Calculated properties

Task: estimate the HSE06+D3(BJ) result for TiSnS$_2$Se$_2$ (Cm, no. 8).
Answer: formation energy -0.90 eV/atom

Task: estimate the rev-vdW-DF2 result for Al$_4$S$_3$Se$_2$Te (Cm, no. 8).
Answer: formation energy -0.88 eV/atom

Q: What does r²SCAN+rVV10 give for Co$_3$Pt$_4$Cu (P4/mmm, no. 123)?
A: The formation energy is -0.16 eV/atom.

Q: What does PET-OMat-S (machine-learned potential) give for monoclinic Cd₅SSeTe₃ (#8)?
A: The formation energy is -0.51 eV/atom.

Task: estimate the LDA result for InSb$_3$Se$_2$Te$_4$ (Imm2, no. 44) (remark: doubtful: it includes the strain energy of another functional's geometry).
Answer: formation energy -0.08 eV/atom

Q: What does BEEF-vdW give for Os5Sn2Si (I4/mmm) (remark: doubtful: it includes the strain energy of another functional's geometry)?
A: The formation energy is 0.41 eV/atom.

Task: estimate the HSE06 result for LiLuPtGe (F$\bar{4}$3m, no. 216).
Answer: formation energy -0.96 eV/atom

Task: estimate the r²SCAN+D3(BJ) result for GaBr2I (C2/m).
Answer: formation energy -0.96 eV/atom

Q: What does r2SCAN give for Co$_2$SbPO$_6$ (Cmcm, no. 63) (remark: not the ground state)?
A: The formation energy is -1.74 eV/atom.

Q: What does r2SCAN give for Li$_4$Ag (I4/m, no. 87)?
A: The formation energy is -0.10 eV/atom.

Q: What does TM give for Sc$_3$VIr$_4$ (R$\bar{3}$m, no. 166) (remark: doubtful: it includes the strain energy of another functional's geometry)?
A: The formation energy is -0.71 eV/atom.

Q: What does MACE-MPA-0 (machine-learned potential) give for Sc$_4$PtPd$_2$Zn (R$\bar{3}$m, no. 166)?
A: The formation energy is -0.87 eV/atom.

Q: What does AM05 give for PtTi$_7$ (Fm$\bar{3}$m, no. 225) (remark: doubtful: it includes the strain energy of another functional's geometry)?
A: The formation energy is -0.15 eV/atom.

Task: estimate the HSE06 result for YGaO$_3$ (Pm$\bar{3}$m, no. 221).
Answer: formation energy -2.61 eV/atom

Q: What does HSE06 give for RuCu$_4$Ni$_4$ (I4/mmm, no. 139)?
A: The formation energy is 0.06 eV/atom.

Task: estimate the PBEsol result for ZnFeO2 (Pmmm).
Answer: formation energy -1.05 eV/atom